Calculated properties

Formula	Symmetry	Case	Theory	Remark	Result
L12 AgCu3	Pm-3m, cubic	(111) surface, 8.6 Å thick film	LDA (VWN)	doubtful: it includes the strain energy of another functional's geometry	surface energy γ 1.51 J/m2
Nb8Rh	I4/mmm, tetragonal	-	DFT (PBEsol)	-	mean atomic volume 17.0 Å3/atom
MnP-type PdSi	Pnma	Ga substituting for Pd, 1 in 16	HISS	-	density of states N(E) averaged over approximately E_F ± 0.4 eV 0.240 states/eV per atom
HfTiNiSi2	I-4m2, tetragonal	(100) surface, 7.6 Å thick film	GAM	-	theoretical band gap 0.00 eV
ordered Sr0.5Ca1.5Zn	P4mm, tetragonal	(110) surface, 5.3 Å thick film	HISS	-	theoretical band gap 0.00 eV
Rh2Sb	Pnma, orthorhombic	-	r²SCAN+D3(BJ)-ATM	-	theoretical band gap 0.00 eV
ordered CdSe0.2Te0.8	Imm2, orthorhombic	-	HISS	-	m_e* 0.11 m0
ZrPtAl	P-62m	-	DFT (r2SCAN)	-	density of states N(E) averaged over approximately E_F ± 0.4 eV 0.586 states/eV per atom
TaAlCoCu3	R3m, rhombohedral	-	EAM (force field)	-	Voigt–Reuss–Hill shear modulus 52.49 GPa; aggregate Young's modulus Y (VRH) 138.9 GPa; highest zone-center phonon frequency of the computed cell 383.7 cm-1; Voigt-Reuss-Hill Poisson ratio ν_VRH 0.324; speed of sound (longitudinal, polycrystalline) 4.620 km s⁻¹; v_t (polycrystal) 2.360 km s⁻¹
Y2Rh5P2	P4/mmm, tetragonal	-	MS-B86bl	-	density of states N(E) averaged over approximately E_F ± 0.4 eV 0.445 states/eV per atom
CrTi2ZrN4	I4/mmm	-	MGGAC	-	density of states N(E) averaged over approximately E_F ± 0.4 eV 0.400 states/eV per atom; degree of spin polarisation around E_F 16.17 %; highest spin magnetic moment among all atomic sites 2.780 μ_B
TaCo7	Fm-3m, cubic	-	DFT (PBEsol)	-	density of states N(E) averaged over approximately E_F ± 0.4 eV 1.194 states/eV per atom; degree of spin polarisation around E_F -40.27 %; highest spin magnetic moment among all atomic sites 1.793 μ_B
Zr4C2SiSn	P-6m2	neutral C vacancy, 32-atom cell	vdW-DF3-opt2	-	density of states N(E) averaged over approximately E_F ± 0.4 eV 0.461 states/eV per atom
Cs5HBr4	I4/mmm, tetragonal	-	PET-OMat-S (machine-learned potential)	-	bulk elastic modulus 10 GPa
NbMo2CrN4	P3m1, trigonal	boron at the nitrogen position (B_{N}) (next to 6 Mo), 1 out of 16	DFT (PBEsol)	-	density of states N(E) averaged over approximately E_F ± 0.4 eV 0.471 states/eV per atom
beta-RbSiH3	-	neutral rubidium interstitial (Rb_{i}), 30-atom cell, chemical potentials of the pure elements	PET-OMat-S (machine-learned potential)	-	ΔE_f 1.00 eV